First-principles data

Q: What does the study of adsorption in HSE06 (starting from r²SCAN's structures) give for the (130) Ti4ZnN2 surface (Cmcm)?
A: The E_ads(Cl) from HSE06 is -2.588 eV.

Task: estimate the the study of adsorption in HSE06 (starting from r²SCAN's structures) result for the (110) TiPd2Al3 surface (P4/mmm).
Answer: E_ads(Cl) from HSE06 -1.494 eV

Q: What does the study of adsorption in HSE06 (starting from r²SCAN's structures) give for the (11-21) YMgGa surface (P-62m)?
A: The E_ads(Cl) from HSE06 is -2.881 eV.

Q: What does the study of adsorption in HSE06 (starting from r²SCAN's structures) give for the (130) Ti4GeN2 surface (Cmcm)?
A: The E_ads(Cl) from HSE06 is -2.691 eV.

Task: estimate the the study of adsorption in HSE06 (starting from r²SCAN's structures) result for the (10-10) V2GaC surface (P63/mmc).
Answer: E_ads(Cl) from HSE06 -1.49 eV

Task: estimate the the study of adsorption in HSE06 (starting from r²SCAN's structures) result for the (10-11) La2Al17 surface (R-3m).
Answer: E_ads(Cl) from HSE06 -1.647 eV